Simulation summary

hexagonal CoSiTi [P-62m]; SCAN+rVV10; volume: 12.6 Å³ per atom
trigonal GaSe3Y [P3m1], on the lattice of YInSe3; r²SCAN+D3(BJ); mean distance to the nearest neighbour: 2.567 Å; mean distance from the Ga site to its 4 nearest neighbours: 2.522 Å
triclinic OSe3Te [P1], -1% biaxial strain in the (010) plane; DFT-HSE06; volume: 29.1 Å³ per atom
Cu5NiSn3Sb3 [R3]; DFT-r2SCAN; density of states within about 0.4 eV of the Fermi level: 0.383 states/eV per atom; highest zone-centre vibration of the computed cell: 227.2 cm⁻¹; energy of mixing from Ni2SnSb and Cu2SnSb in the P-6m2 structure: -0.238 meV/atom
tetragonal CaCl4Pb [P4/mmm]; optB88-vdW (remark: without LO-TO splitting); highest zone-center phonon: 216 cm⁻¹
monoclinic ordered SrZn0.5Cd1.5SnSi [C2], on the lattice of Sr2ZnCd3Ge2Si2; DFT-PBEsol (remark: without LO-TO splitting); highest zone-center phonon: 367 cm⁻¹
monoclinic BaBiCaO6Ta [Cm], on the lattice of BaSrBiTaO6; DFT-HSE06; calculated smallest direct gap: 4.169 eV
cubic AlCuNiZr [F-43m]; SOGGA11; lowest optical phonon at the zone centre (negative if imaginary): 112.9 cm⁻¹
CuAgZnGeS4 [I-4], on the lattice of CuAgZnSnS4; DFT-r2SCAN; calculated smallest direct gap: 0.499 eV
L12 Cu3Pt, +3% uniaxial strain along [110], other dimensions held; BLYP (remark: without LO-TO splitting); highest zone-center phonon: 192 cm⁻¹
tetragonal MnRh2Sn [I4/mmm]; SevenNet-0 (machine-learned potential); formation energy: -0.45 eV per atom
Ba2Sr4Se3Te3 [C2/m]; DFT-r2SCAN; hole mass (harmonic mean over directions): 0.467 m_e; highest zone-centre vibration of the computed cell: 144.3 cm⁻¹; energy of mixing from Ba2SeTe and Sr2SeTe in the R-3m structure: 13.52 meV/atom